compound; symmetry; case; theory; remark; result
Al1 Co1 Cu1 W1; P4mm, No. 99; +2% uniaxial strain along [100], other dimensions held; MACE-MPA-0 (machine-learned potential); -; "strain-induced change in total energy 4.893 meV per atom; σ_uniaxial (tensile > 0) 5.812 GPa"
δ-MoN; P63mc, No. 186; +2.25% shear strain between [0001] and [1-100]; PET-OMAD-S (machine-learned potential); doubtful; "strain-induced change in total energy 2.159 meV per atom; shearing stress 5.996 GPa"
L10 NiCu; -; +1.5% biaxial strain in the (100) plane; PET-OMAD-S (machine-learned potential); -; "strain-induced change in total energy 4.867 meV per atom; average in-plane normal stress (+ tensile, − compressive) 4.759 GPa"
Al2 In2 N5 Y1; Cm, No. 8; +2% uniaxial strain along [010], other dimensions held; CHGNet 0.3.0+D3(BJ) (machine-learned potential); -; "strain-induced change in total energy 3.180 meV per atom; σ_uniaxial (tensile > 0) 3.874 GPa"
t-HfO2; -; -1.5% biaxial strain in the (001) plane; PET-MAD-S 1.6+D3(BJ) (machine-learned potential); -; "strain-induced change in total energy 9.730 meV per atom; average in-plane normal stress (+ tensile, − compressive) -9.629 GPa"
NaCl-type CsBr; -; -3% biaxial strain in the (001) plane; PBEsol+D3(BJ); -; "strain-induced change in total energy 13.15 meV per atom; average in-plane normal stress (+ tensile, − compressive) -1.780 GPa"
Ag1 Al2 Ni1; R3m, No. 160; +1.5% biaxial strain in the (0001) plane; PW91; doubtful; strain-induced change in total energy 4.144 meV per atom
C6 Nb5 Ta1; P-6, No. 174; -2% biaxial strain in the (0001) plane; SevenNet-0 (machine-learned potential); -; "strain-induced change in total energy 11.62 meV per atom; average in-plane normal stress (+ tensile, − compressive) -7.535 GPa"
3C-SiC; F-43m, No. 216; +2% biaxial strain in the (001) plane, other dimensions held; DFT-PBEsol; -; "strain-induced change in total energy 12.96 meV per atom; average in-plane normal stress (+ tensile, − compressive) 9.715 GPa"
Hg2 Se3 Te1 Zn2; Pm, No. 6; +2.4% uniaxial strain along [100], other dimensions held; DFT (LDA); -; "strain-induced change in total energy 4.925 meV per atom; σ_uniaxial (tensile > 0) 2.442 GPa"
In1 O3 Sc1; R32, No. 155; +2% biaxial strain in the (0001) plane; DFT-PBE; -; "strain-induced change in total energy 9.863 meV per atom; average in-plane normal stress (+ tensile, − compressive) 5.995 GPa"
Co3 Cu3 Nb1 Ta1; P-6m2, No. 187; -1.2% biaxial strain in the (11-20) plane; MACE-MPA-0 (machine-learned potential); -; "strain-induced change in total energy 3.684 meV per atom; average in-plane normal stress (+ tensile, − compressive) -3.900 GPa"
Al2 As1 In2 Sb3; Pmm2, No. 25; +1.6% biaxial strain in the (100) plane; DFT-PBE; -; "strain-induced change in total energy 4.360 meV per atom; average in-plane normal stress (+ tensile, − compressive) 1.249 GPa"
Al1 La1 O3; Imma, No. 74; +3.6% biaxial strain in the (001) plane; DFT-PBEsol; -; "strain-induced change in total energy 33.05 meV per atom; average in-plane normal stress (+ tensile, − compressive) 13.00 GPa"
Hf1 S3 Se7 Ti4; P3m1, No. 156; +2.4% biaxial strain in the (0001) plane, other dimensions held; r2SCAN+D3(BJ); -; "strain-induced change in total energy 11.10 meV per atom; average in-plane normal stress (+ tensile, − compressive) 3.451 GPa"
CuAu-ordered GaSb0.5As0.5; -; +0.5% biaxial strain in the (001) plane; DFT-PBE; -; "strain-induced change in total energy 0.291 meV per atom; average in-plane normal stress (+ tensile, − compressive) 0.436 GPa"
Hf1 Pt1 Se4; C2/m, No. 12; +1.2% biaxial strain in the (100) plane; PBE+D3(BJ); -; "strain-induced change in total energy 1.956 meV per atom; average in-plane normal stress (+ tensile, − compressive) 1.238 GPa"
Na6 S7 Sn2; C2/c, No. 15; -1.5% biaxial strain in the (100) plane; PET-OMAD-S (machine-learned potential); -; "strain-induced change in total energy 1.270 meV per atom; average in-plane normal stress (+ tensile, − compressive) -0.560 GPa"
Ge1 Sb4 Sn1 Te8; -; isolated sheet, +2% uniaxial strain along a shortest lattice vector, other dimensions held; PET-MAD-S 1.6 (machine-learned potential); -; "strain-induced change in total energy 1.909 meV per atom; σ2D (uniaxial, tensile positive) 1.321 N/m"
Ba1 O1 S1 Zn1; Cmcm, No. 63; -2% uniaxial strain along [100]; DFT-PBEsol; -; "strain-induced change in total energy 2.776 meV per atom; σ_uniaxial (tensile > 0) -2.216 GPa"
Al2 Ga3 In1 N3 P3; P31m, No. 157; +1.5% biaxial strain in the (11-20) plane; DFT (LDA); -; "strain-induced change in total energy 4.140 meV per atom; average in-plane normal stress (+ tensile, − compressive) 2.922 GPa"
Hf2 N5 Ti2 Zr1; Imm2, No. 44; +3% biaxial strain in the (001) plane, other dimensions held; PET-OMAD-S (machine-learned potential); -; "strain-induced change in total energy 32.05 meV per atom; average in-plane normal stress (+ tensile, − compressive) 15.20 GPa"
Nb1 O6 Pb2 Sc1; Pmm2, No. 25; +0.5% uniaxial strain along [010]; DFT-PBEsol; -; "strain-induced change in total energy 0.167 meV per atom; σ_uniaxial (tensile > 0) 0.872 GPa"
In1 N1; -; -0.5% biaxial strain in the (11-20) plane; SevenNet-l3i5+D3(BJ) (machine-learned potential); -; "strain-induced change in total energy 0.504 meV per atom; average in-plane normal stress (+ tensile, − compressive) -1.020 GPa"